Calculated properties

At the DFT (r2SCAN) level, substitutional F at the O site in a-InGaZnO with In:Ga:Zn = 3:1:2 (mean over sites) (remark: a learned potential made the glass; not checked against measurements; a lower hop is often missed; one hop doesn't show how mobile it is; the sites that gave a value needn't be typical) shows a lowest single-jump migration energy of F (charge +1) of 1.20 eV. According to hybrid DFT (HSE06), Be on Al's site in alpha-Al2O3 in R-3c (charge +1, spin 1, about C1 symmetry, nucleus: Al with 6 O at 1.82 to 1.98 Å, 1.89 Å from the atom with the most spin) (remark: the isotropic part lacks core polarization) has a principal ²⁷Al hyperfine coupling of smallest magnitude of -10.6 MHz, an intermediate-magnitude principal value of the ²⁷Al hyperfine tensor of -12.4 MHz and a ²⁷Al principal hyperfine constant Aii (largest in magnitude) of -12.7 MHz. According to LAK ΔSCF on r2SCAN geometries, an O atom (neighbours Zn at 1.96 Å (which has 3 O), Zn at 2.05 Å (5 O), In at 2.13 Å (6 O), In at 2.28 Å (5 O); 2.53 Å from the defect) at an O vacancy with one H 3.0 Å away (charge -1; as H on metal; the missing O was bonded to 1 Ga and 2 Zn; the metals nearest to the vacant site are Ga at 1.6 Å, Zn at 1.7 Å, Zn at 2.0 Å, Zn at 3.0 Å and Zn at 3.2 Å) in amorphous phase of In-Ga-Zn-O with 5:1:3 cation stoichiometry (remark: not checked against measurements; a learned potential made the glass; it may ionize in a larger cell; metals trap two of the electrons, and in HSE06 such forms are almost never as stable as charge +1; without the cell's charged background, about 0.2 eV higher per unit of positive charge) has a XPS chemical shift ΔEb of the O 1s level relative to its mean in the defect-free film of -0.64 eV. According to DFT (r2SCAN), Rh migration by the vacancy mechanism in HfN in Fm-3m (on Hf's site, paired with a vacancy of Hf) (remark: this method missed its lab check) has a diffusion activation energy at constant vacancy concentration of 2.88 eV. At the LAK on r2SCAN geometries level, an O atom (bonded to 3 Ga at 1.85 to 1.92 Å) in amorphous Ga-Zn oxide (Ga:Zn = 5:1) (defect-free, quenched sample 6) (remark: such values missed their lab check; a learned potential made the glass) shows an electric quadrupole coupling constant C_Q of the O-17 nucleus of 5.12 MHz. According to DFT (r2SCAN), an O vacancy near the o-Hf0.5Zr0.5O2(100)/a-Al2O3 interface (2.8 Å into the orthorhombic Hf0.5Zr0.5O2 from interface 2, at a site bonded to 2 Hf + 2 Zr, Fermi level at the VBM of orthorhombic Hf0.5Zr0.5O2, against O2 molecules) (remark: one site in one model; not checked against measurements) has a defect formation energy in charge state +2 of 0.09 eV, a defect formation energy in charge state +1 of 3.11 eV, a defect formation energy in charge state 0 of 6.28 eV, a defect formation energy in charge state -1 of 10.59 eV and a defect formation energy in charge state -2 of 15.21 eV. According to HSE06-D3(BJ)//r2SCAN+rVV10, the reaction O-H* + SiH2(NEt2)2 → O-SiH2(NEt2)* + HNEt2 (first ligand exchange) on hydroxylated monoclinic HfO2(-111) with 2.3 terminal OH, 2.3 bridging OH and 2.3 H2O per nm² (1.31 nm² cell) (remark: r2SCAN+rVV10 missed its lab check on barriers; a lower path may exist; other bonds change too) has an activation barrier relative to the adsorbed state of 1.14 eV, an ETS − E(separated reactants) of -0.09 eV, a reverse barrier height with respect to an intermediate of 1.49 eV and an energetic span of the reaction path, desorption included (largest rise from any state to a later one) of 1.14 eV. According to r2SCAN ΔSCF on HSE06 geometries, an Al atom (bonded to 4 O at 1.73 to 1.84 Å and 1 F at 2.10 Å; bonded to the added F; 2.8 Å into the amorphous Al2SiO5 from the interface at the Ga face (0001) of GaN) at a Ga dangling bond (backed by three N) with added F (charge 0; 0.2 Å into the GaN from the interface at the Ga face (0001) of GaN) in a stack of Al2SiO5 on GaN(0001) (remark: atoms' shifts narrowly missed their lab check; one small model of the interface; the frozen core made Al's shifts 12% off in test molecules) has a XPS binding-energy shift of Al 2p from the same atom's defect-free value of 0.09 eV.